Computed values

We ran GGA-PBEsol on Au1 Bi1 O8 Te2 in P2 (pressurized to 4 GPa) and found that its length of lattice vector a is 5.243 Å, its b lattice parameter is 5.920 Å, its length of lattice vector c is 5.211 Å, its ρ_calc is 8.123 g cm⁻³, its ⟨d_NN⟩ is 1.993 Å and its distance from gold to the closest atom in its first coordination shell is 2.221 Å.
We ran GGA-PBE on Sc3Ga2AlN6 in P3m1 (+3% biaxial strain in the (0001) plane) and found that its length of lattice vector a is 3.459 Å, its length of lattice vector c is 15.40 Å, its ρ_calc is 4.009 g cm⁻³, its ⟨d_NN⟩ is 2.010 Å, its distance from nitrogen to the closest atom in its first coordination shell is 1.913 Å and its longest N bond length in the first coordination shell is 2.159 Å.
We ran PBE+D3(BJ) on Sn4Se3S5 in Cm (+0.75% biaxial strain in the (001) plane) and found that its length of lattice vector a is 13.01 Å, its b lattice parameter is 7.522 Å, its length of lattice vector c is 5.854 Å, its ρ_calc is 5.054 g cm⁻³, its ⟨d_NN⟩ is 2.631 Å and its distance from tin to the closest atom in its first coordination shell is 2.602 Å.
When ordered Cd₀.₅Zn₀.₅S in Cm (uniaxially strained by +0.5% along [001]) is calculated with GGA-PBEsol, the length of lattice vector a is 13.05 Å, the b lattice parameter is 3.916 Å, the length of lattice vector c is 6.914 Å, the ρ_calc is 4.613 g cm⁻³, the ⟨d_NN⟩ is 2.371 Å and the distance from sulfur to the closest atom in its first coordination shell is 2.317 Å.
We ran GGA-PBEsol on a sheet of CdZnF4 (+3.6% uniaxial strain along a shortest lattice vector) and found that its length of lattice vector a is 3.408 Å, its b lattice parameter is 5.681 Å, its ⟨d_NN⟩ is 2.078 Å, its thickness excluding van der Waals radii is 1.942 Å, its distance from cadmium to the closest atom in its first coordination shell is 2.225 Å and its longest Cd bond length in the first coordination shell is 2.247 Å.
When Ge1 Pd1 Pt3 Si3 in Pm ((100) plane strained biaxially by -1.5%) is calculated with r²SCAN, the length of lattice vector a is 5.742 Å, the b lattice parameter is 3.546 Å, the length of lattice vector c is 5.953 Å, the ρ_calc is 11.63 g cm⁻³, the ⟨d_NN⟩ is 2.432 Å and the distance from silicon to the closest atom in its first coordination shell is 2.406 Å.
We ran GGA-PBE on intermetallic Sm₂Mn₄Pt₃Al₅ in Cmcm and found that its length of lattice vector a is 13.32 Å, its b lattice parameter is 7.912 Å and its length of lattice vector c is 9.195 Å.
When Ba₂RuCoO₆ (barium ruthenium cobalt oxide) in P3m1 is calculated with PBE+U, the length of lattice vector a is 5.761 Å and the length of lattice vector c is 14.16 Å.
When AuCu5Cl6 in R3 is calculated with GGA-PBE, the length of lattice vector a is 6.649 Å, the length of lattice vector c is 19.67 Å, the ρ_calc is 4.811 g cm⁻³ and the ⟨d_NN⟩ is 2.330 Å.
We ran LDA on ordered KCl₀.₇₅Br₀.₂₅ in Pmmm and found that its length of lattice vector a is 3.695 Å, its b lattice parameter is 5.232 Å, its length of lattice vector c is 10.42 Å, its ρ_calc is 2.824 g cm⁻³, its ⟨d_NN⟩ is 3.156 Å and its distance from potassium to the closest atom in its first coordination shell is 3.122 Å.
We ran GGA-PBEsol on Cd₃ZnSn₂O₈ (cadmium zinc tin oxide) in Pm and found that its length of lattice vector a is 5.469 Å, its b lattice parameter is 3.171 Å, its length of lattice vector c is 9.914 Å, its ρ_calc is 7.418 g cm⁻³, its ⟨d_NN⟩ is 2.112 Å and its lattice parameter β (conventional cell) is 90.05 °.
We ran GGA-PBE on ordered Hf₀.₄Zr₀.₆O₂ in I4/mmm ((001) plane strained biaxially by +1%) and found that its length of lattice vector a is 3.642 Å, its length of lattice vector c is 25.41 Å, its ρ_calc is 7.790 g cm⁻³, its ⟨d_NN⟩ is 2.217 Å, its distance from zirconium to the closest atom in its first coordination shell is 2.224 Å and its longest Zr bond length in the first coordination shell is 2.226 Å.
We ran GGA-PBEsol on RhCo in R-3m (at 4 GPa) and found that its length of lattice vector a is 2.599 Å, its length of lattice vector c is 12.44 Å, its ρ_calc is 11.07 g cm⁻³, its ⟨d_NN⟩ is 2.560 Å, its distance from rhodium to the closest atom in its first coordination shell is 2.560 Å and its longest Rh bond length in the first coordination shell is 2.599 Å.
When SnPtS₄ (tin platinum sulfide) in P2/m ((001) plane strained biaxially by -2.25%) is calculated with PBE+D3(BJ), the length of lattice vector a is 5.181 Å, the b lattice parameter is 3.547 Å, the length of lattice vector c is 6.316 Å, the ρ_calc is 6.326 g cm⁻³, the ⟨d_NN⟩ is 2.422 Å and the distance from tin to the closest atom in its first coordination shell is 2.553 Å.
As measured, Fe3Al (DO3, Fm-3m) at ambient pressure has a = 5.78 Å (quoted for 25-35 at.% Al). As measured, Fe3Al (Fm-3m) at ambient pressure has a density of 6.7 g/cm³. We ran GGA-PBEsol on Fe3Al in Fm-3m (at 2.5 GPa) and found that its length of lattice vector a is 5.637 Å, its ρ_calc is 7.211 g cm⁻³, its ⟨d_NN⟩ is 2.441 Å, its distance from aluminum to the closest atom in its first coordination shell is 2.441 Å, its longest Al bond length in the first coordination shell is 2.441 Å and its volumetric strain is -1.272 %.
When C3 Si2 in I4̄m2 (uniaxially strained by -1.2% along [001]) is calculated with r²SCAN, the length of lattice vector a is 2.981 Å, the length of lattice vector c is 21.06 Å, the ρ_calc is 3.273 g cm⁻³, the ⟨d_NN⟩ is 1.813 Å, the distance from silicon to the closest atom in its first coordination shell is 1.848 Å and the longest Si bond length in the first coordination shell is 1.853 Å.
We ran PBE+U on Cu4MnF7 in F-43m and found that its length of lattice vector a is 9.117 Å.
When ordered AlP₀.₇₅As₀.₂₅ in Pm ((100) plane strained biaxially by -0.75%) is calculated with GGA-PBEsol, the length of lattice vector a is 9.587 Å, the b lattice parameter is 3.876 Å, the length of lattice vector c is 9.493 Å, the ρ_calc is 2.746 g cm⁻³, the ⟨d_NN⟩ is 2.369 Å and the distance from aluminum to the closest atom in its first coordination shell is 2.353 Å.
We ran r²SCAN on YScIn2N4 in Pm (+1.5% biaxial strain in the (001) plane) and found that its length of lattice vector a is 5.817 Å, its b lattice parameter is 3.389 Å, its length of lattice vector c is 10.84 Å, its ρ_calc is 6.616 g cm⁻³, its ⟨d_NN⟩ is 2.331 Å and its distance from indium to the closest atom in its first coordination shell is 2.310 Å.
When TiW₂NbSi₄ (titanium tungsten niobium silicide) in Pmm2 (uniaxially strained by +1% along [010]) is calculated with r²SCAN, the length of lattice vector a is 3.105 Å, the b lattice parameter is 8.025 Å, the length of lattice vector c is 4.802 Å, the ρ_calc is 8.616 g cm⁻³, the ⟨d_NN⟩ is 2.600 Å and the distance from tungsten to the closest atom in its first coordination shell is 2.570 Å.
When Au2Cu2In3Sn in Pmm2 (-1% biaxial strain in the (010) plane) is calculated with r²SCAN, the length of lattice vector a is 3.673 Å, the b lattice parameter is 4.240 Å, the length of lattice vector c is 10.04 Å, the ρ_calc is 10.46 g cm⁻³, the ⟨d_NN⟩ is 2.690 Å and the distance from copper to the closest atom in its first coordination shell is 2.649 Å.
When ordered Zr₀.₅Ti₀.₅S₂ in I4̄m2 ((110) plane strained biaxially by +1%) is calculated with GGA-PBEsol, the length of lattice vector a is 4.937 Å, the length of lattice vector c is 10.50 Å, the ρ_calc is 3.469 g cm⁻³, the ⟨d_NN⟩ is 2.428 Å, the distance from zirconium to the closest atom in its first coordination shell is 2.480 Å and the longest Zr bond length in the first coordination shell is 2.526 Å.
When Hf1 Pt1 S2 Se2 in P3m1 (uniaxially strained by +1% along [11̄00]) is calculated with r²SCAN+D3(BJ), the length of lattice vector a is 3.672 Å, the length of lattice vector c is 23.16 Å, the ρ_calc is 7.359 g cm⁻³, the ⟨d_NN⟩ is 2.508 Å, the distance from sulfur to the closest atom in its first coordination shell is 2.424 Å and the longest S bond length in the first coordination shell is 2.541 Å.
We ran GGA-PBE on ordered Zr₀.₅Ti₀.₅Si in Pmn2₁ ((010) plane strained biaxially by -0.8%) and found that its length of lattice vector a is 3.697 Å, its b lattice parameter is 6.818 Å, its length of lattice vector c is 5.142 Å, its ρ_calc is 5.003 g cm⁻³, its ⟨d_NN⟩ is 2.532 Å and its distance from zirconium to the closest atom in its first coordination shell is 2.688 Å.